First-principles data

180° domain wall on (010) in ferroelectric orthorhombic Pca2_1 Hf0.5Zr0.5O2 with Zr substituted for Hf at the wall, tetragonal distortion in antiphase across a Pbca-like boundary, polar layers not offset, cation planes alternating along the c axis, net charge 0, defect at nonpolar parent coordinates (0, 0, 0), 53 Å² of boundary per defect by r²SCAN on r²SCAN+rVV10 geometries (remark: not checked against measurements) -> E_bind (defect–wall, positive when attractive) 0.002 eV, absolute domain-to-domain energy difference of the defect 0.000 eV
H-terminated Si(100)-(2×1), one H per dimer atom, etch step (*Ge)2(*SiH)SiH + H(g) → (*Ge)2SiH2 + *SiH• (H• breaking the Si-Si dimer bond; Ge in place of two of the site's Si neighbours), 1.18 nm² surface cell by ωB97M-V//r²SCAN+rVV10 with a CCSD(T) cluster correction (remark: not checked against measurements) -> reaction energy referenced to the separated reactants -1.24 eV
pristine β-Si3N4(0001), C atom (in C2H3O; bonded to 3 H and C) of reacted acetic acid (split into C2H3O (on N and Si) and OH (on Si)), areal coverage of 0.67 per square nanometer by r²SCAN+rVV10 (remark: the surface is metastable, as it has a lower form; other products may be lower) -> min. C-H bond distance 1.08 Å, longest C–H bond 1.09 Å, bonded C–C distance 1.48 Å, height h above the top non-H atom of the adsorbate-free slab 2.2 Å
SiH2Cl2 + HI → SiHCl2I + H2 (gas-phase protonolysis) by CCSD(T)//ωB97X-D3(BJ) (remark: the same calculation in ωB97M-V missed its lab check on activation energies; its basis overbinds saddles with such heavy atoms, so the barrier is probably too low) -> enthalpic barrier at 298 K from infinitely separated reactants along the singlet reaction path 165.3 kJ/mol
gas-phase electron-impact dissociative ionization TiCl2(OH)2 + e⁻ → OH⁺ + TiCl2(OH) + 2e⁻ by ωB97M-V//ωB97X-D3(BJ) (remark: not checked against measurements) -> 0 K thermochemical threshold energy 17.18 eV
neutral O atom interacting with a neutral Os atom in vacuum, state: lowest found, energy reference: free atoms by scalar-relativistic LDA (remark: not checked against measurements) -> pair potential V(r) at r = 0.2 Å 9479.6 eV, pair potential V(r) at r = 0.25 Å 5821.3 eV, pair potential V(r) at r = 0.3 Å 3770.8 eV, pair potential V(r) at r = 0.35 Å 2511.2 eV, pair potential V(r) at r = 0.4 Å 1729.2 eV, pair potential V(r) at r = 0.45 Å 1228.0 eV
Si4O5N2 on Si(001), Si atom (bonded to 4 Si at 2.38 to 2.60 Å; 1.9 Å from the defect's centre; 4.1 Å into the Si from the interface) at a Si vacancy (charge 0; 5.1 Å into the Si from the interface) in a stack by PBEsol ΔSCF on HSE06 geometries (remark: atoms' shifts narrowly missed their lab check; one small model of the interface; the frozen core made Si's shifts 12% too large in test molecules) -> ΔEB(Si 2p) relative to the same atom in the defect-free system 0.40 eV, initial-state contribution to the Si 2p core-level shift relative to the same atom without the defect 0.70 eV, Si 2p ΔBE, final-state part (with defect minus without, same atom) -0.30 eV
Lu3BC3 (Cmcm), crystal structure from r²SCAN, cell edges a, b, c in order of increasing length by LAK -> average carrier speed at the Fermi level 4.59 ×10⁵ m/s
individual Na atom on a free-standing 1H-MoSe2 membrane with a single-atom Mo vacancy, where the adatom comes to rest by r²SCAN+rVV10 (remark: this method missed its lab check) -> atom-to-midplane distance of the sheet 3.58 Å
δ-ZnCl2 (100) slab, reaction Zn(OCH3)* + Cl* + CH3OH(g) → Zn(OCH3)2* + HCl(g) at a top Zn atom (originally bonded to 4 Cl), 1.82 nm² surface cell by ωB97M-V//r²SCAN+rVV10 (remark: not checked against measurements) -> reaction energy for uptake of the ligand 0.56 eV
O vacancy in low-density a-InGaZnO4 (density 5.53 g/cm³), sample #5, 168 atoms by HISS (remark: a learned potential made the glass; not checked against measurements; corrected for the glass's own relaxation) -> long-range Em from the lowest-energy site in the +2 charge state 1.86 eV
decomposition of adsorbed CH2OH to adsorbed CHOH and adsorbed H on the silicon-terminated (10-11) face of hexagonal MoSi2 by harmonic transition-state theory on optB88-vdW//rev-vdW-DF2 (remark: the same calculation in rev-vdW-DF2 missed its lab check on barriers) -> lg(k_rev/s⁻¹) at 300 °C, site-normalised, unit coverages 5.5
the reaction Ru(EtCp)(dmpd)* → Ru(dmpd)* + (EtCp)* on Ru(0001) precovered with 0.6 dmpd per nm², 1.59 nm² cell, dmpd: 2,4-dimethylpentadienyl by optB88-vdW//rev-vdW-DF2 (remark: the same calculation in rev-vdW-DF2 missed its lab check on clean surfaces' barriers; DFT didn't follow the whole path; the saddle is mainly another motion than the bond's breaking; it binds differently on the clean surface; the clean surface's value is doubtful) -> coverage-induced shift of the transition-state energy from its clean-surface value, both relative to the gas phase 0.38 eV
aniline adsorbed on TiN(111), with a full layer of O in the places of the next N, molecular adsorption, coverage 1.08 nm⁻² by vdW-DF2 (remark: not checked against measurements; an idealized termination; a bond of the surface opens) -> E_slab+ads − E_slab − E_ads,free -1.12 eV
Lu5Ge3 (P63/mcm), r2SCAN structure by LAK -> average carrier speed at the Fermi level 3.26 ×10⁵ m/s
hydroxylated (101) surface of α-cristobalite SiO2 with 4.9 single silanol groups nm⁻², etch step (*O)2(*S)SiF + HF(g) + H2O(g) → (*O)(*S)SiF2 + *OH + H2O(g) (HF breaking the Si-O back bond, with H2O as the proton's relay; S in place of one of the site's O neighbours), 1.63 nm² surface cell by HSE06-D3(BJ)//r²SCAN+rVV10 (remark: not checked against measurements) -> total adsorption energy of both molecules before reaction, negative if bound -1.19 eV, reaction energy at infinite separation of both reactants and products 0.18 eV, energy of the separated products relative to the separated reactants, at the most favourable site found -0.21 eV, ΔE from separated reactants to adsorbed products, prior to desorption -0.19 eV
an adatom of I on free-standing monolayer h-BN by rev-vdW-DF2 (remark: the conduction band edge is a weakly bound state; such values missed their lab check) -> donor ionization energy (+1/0) 5.25 eV, (0/-1) acceptor level below the conduction band 2.29 eV
bcc W(001) / 4 atomic planes of rock-salt TiN(001) / bcc W(001) junction, stacking listed from the bottom, up to 2.9% strain, close-packed rows aligned by r²SCAN + Landauer transport (remark: this method missed its lab check on sharp joins of pure metals; an idealized interface; it has moments that may be an artifact) -> area-normalized resistance 6.94 fΩ m², average reflection probability R 86.7 %, specific Landauer conductance (per unit area) 0.1249 ×10¹⁵ S/m²
gaseous ReOCl3, name: trichlorooxorhenium by ωB97M-V//ωB97X-D3(BJ) -> spin multiplicity of the ground state 3
non-crystalline In–Ga–Zn oxide with [In]:[Ga]:[Zn] = 3:1:1, Zn atom (bonded to 4 O; 3.94 Å from the defect) at an O vacancy holding one H (charge -1; as H on metal; the missing O was bonded to 2 In and 2 Zn; nearest metals Ga at 1.6 Å, In at 1.6 Å, Zn at 2.1 Å, Ga at 3.2 Å and Zn at 3.4 Å) by r2SCAN (remark: such values missed their lab check; a learned potential made the glass; it may ionize in a larger cell; metals trap two of the electrons, and in HSE06 such forms are almost never as stable as charge +1; the sign means little, as η is near 1) -> C_Q(⁶⁷Zn) -12.4 MHz, ηQ 0.99
Pca2₁ Hf0.5Zr0.5O2 with 6.25% La on cation sites, compensated by vacancies on 1.56% of O sites, (111) film, εxx = εyy = -1%, single SQS cell (Hf15Zr15La2O63) by r²SCAN+rVV10 -> effective CN of O 3.3, average bond length of O 2.135 Å
CH3C(CH2)OH(ads) → CH3C(CH)OH(ads) + H(ads) on the Cu(111) surface by harmonic transition-state theory on RPBE//rev-vdW-DF2 (remark: the reactant is unbound in this method, so this means little) -> lg(k_fwd/s⁻¹) at 200 °C 0.3, lg(k_fwd/s⁻¹) at 300 °C 2.4, lg(k_fwd/s⁻¹) at 400 °C 4.0
gas-phase dissociation Zr(NMe2)(OH) → Zr(NMe2) + OH by CCSD(T)//ωB97X-D3(BJ) (remark: not checked against measurements; a ground state's spin is unsure) -> ΔE_diss(0 K) 5.40 eV
β-gallium oxide, Sb(i) diffusion, path: the lowest for long-range travel along one line, charge +3 by r2SCAN (remark: a rival form or path lies close; it may have changed its form; not checked against measurements) -> Em at -2% biaxial (001) in-plane strain 1.465 eV
the reaction NH3* + Cl* → NH2* + HCl* on Ni/Si-terminated NiSi(111) by harmonic transition-state theory on optB88-vdW//rev-vdW-DF2 (remark: the same calculation in rev-vdW-DF2 missed its lab check on barriers) -> log10(kf/s⁻¹) at 200 °C, per site at unit coverages 1.1, log10(kf/s⁻¹) at 300 °C, per site at unit coverages 3.4, log10(kf/s⁻¹) at 400 °C, per site at unit coverages 5.1, lg(k_rev/s⁻¹) at 300 °C, site-normalised, unit coverages 12.4
CpH adsorbed on Al/Ni-terminated NiAl(110) precovered with 6.4 Al(CH3) per nm², surface cell area 0.94 nm² by rev-vdW-DF2 (remark: this method missed its lab check on clean surfaces; it binds differently on the clean surface) -> change in adsorption energy relative to the clean surface (positive = weaker binding) 0.41 eV
first intermediate in the aqueous cleavage of the Si-N bond of Si(OH)3-N(SiH3)2 (a cluster model of silicon nitride) by F⁻ with NH4⁺, 3 further explicit waters, etchant at 1 mol/L, its parts already together, associative path; at this point: adduct by ωB97M-V/SMD//B3LYP-D4 -> Wiberg bond order between the central Si and the leaving N 0.69, intrinsic atomic orbital (IAO) charge on the Si center 1.86 e, IAO charge q(N) of the leaving atom -1.33 e, Wiberg bond index (WBI) for the new Si-F bond 0.45
gaseous TaF5(PH3), name: pentafluoro(phosphine)tantalum by B2GP-PLYP-D3(BJ)//ωB97X-D3(BJ) (remark: not checked against measurements) -> vertical IP 11.95 eV, first adiabatic ionization energy (cation fragmented but still loosely held together) 9.83 eV, EA_v -0.02 eV, adiabatic electron affinity EA_ad 0.76 eV, VDE (anion) 1.58 eV
the reaction Ir(Me-amd)(CO)2(g) + SiH2Cl2(g) → IrSi(s) + 1/2 CH3CHNCH3(g) + 1/2 CH3NCCH2(g) + CH2NH(g) + 2 CO(g) + 2 HCl(g), Me-amd: N,N'-dimethylacetamidinate by ωB97M(2) with measured sublimation enthalpies and rev-vdW-DF2's formation energy of the solid (remark: the same calculation in ωB97M-V missed its lab check) -> enthalpy change of the reaction at 298 K 3.10 eV
bixbyite In2O3 (Ia-3), F on O's site next to N on O's site, charge +1, spin 1/2, about C1 symmetry, nucleus: F with 4 In at 2.28 to 2.37 Å, part of the defect, 2.72 Å from the atom with the most spin by PBEsol on HSE06 geometries -> atomic spin population (Voronoi partitioning) 0.015 electrons
aminated monoclinic HfO2(001), with 3.8 bridging NH2 and 3.8 bridging OH per nm², band of the symmetric N-H stretch of NH2 bonded to two Hf (4 modes per cell), cell area 1.1 nm² by rev-vdW-DF2 (remark: not checked against measurements) -> IR band intensity per simulation cell (electric field along the surface normal) 5.5 km/mol
Al/Nb-terminated D022 Al3Nb(001) with a flat, clean surface, (1×1) slab by r²SCAN + Boltzmann transport (remark: this method missed its lab check on pure metals) -> degree of diffuse electron scattering, 1 - p (0 when purely specular) 0.011, slope of film resistivity versus inverse thickness per surface, thick-film limit 1.41 μΩ cm nm, complement of the specularity parameter, 1 - p, before structural relaxation (0 for specular scattering) 0.020, thickness-normalised excess resistivity Δρ·d for one surface of a thick film, 100% diffuse scattering 123.21 μΩ cm nm